Calculated properties

Calculations on Ge4Ti2Y (Immm, no. 71) with hybrid DFT (HSE06) yield a density of states within about 0.2 eV of the Fermi energy of 0.391 states/eV per atom.

With SevenNet-0 (machine-learned potential), we obtain for Al2LaLuO6 (P4/mmm, no. 123) a C44 of 108.6 GPa, an isotropic Poisson ratio (VRH) of 0.268, a longitudinal sound velocity vl (polycrystalline) of 6.837 km s⁻¹, an isotropic aggregate VS of 3.850 km s⁻¹ and a Debye temperature from elastic wave velocities of 582.4 K.

With PET-MAD-S 1.6 (machine-learned potential), we obtain for Hg5SSeTe3 (R3m, no. 160) an atomic volume of 32.5 Å3/atom.

With DFT (PBEsol), we obtain for Co4Ni3Pt (P3m1, no. 156) an atomic volume of 11.2 Å3/atom.

With r2SCAN+rVV10, we obtain for SnAu2Br8 (P-1) (remark: doubtful: the gap is so narrow that the bands may be crossed or inverted) a computed E_gap of 0.06 eV.

With DFT (PBEsol), we obtain for TiAu4 (Pnma) an atomic volume of 16.6 Å3/atom.

Calculations on CuSbU (P63/mmc, no. 194) with DFT (r2SCAN) yield a degree of spin polarisation around EF of 38.79 % and a maximum site-projected spin moment of 2.528 Bohr magnetons.

Calculations on InN2Ti6Tl (P4/mmm, no. 123) with WC yield a computed E_gap of 0.00 eV.

Calculations on GaSe (Pnnm, no. 58) with hybrid DFT (HSE06) yield a threshold energy for strong absorption (10 per micrometer) of 2.462 eV, a reflectivity at 589 nm of 35.54 %, a refractive index at 589 nm of 3.952, a k at 589 nm of 0.006, a refractive index at 193 nm of 1.804 and a k at 193 nm of 2.530. In experiments on GaSe (phase not stated), the refractive index is 2.75 (single crystal, at 1547 nm).

Calculations on Br2ClRb3 (P-3m1, no. 164) with HSEsol+SOC yield a computed E_gap of 5.34 eV.

With DFT (PBEsol), we obtain for O8Se3Te (C2, no. 5) (remark: doubtful) a hole effective mass (harmonic mean over directions) of 2.510 m₀.

With hybrid DFT (HSE06), we obtain for Ba5Sb2OSe (P4/mmm) a ΔHf of -1.78 eV per atom.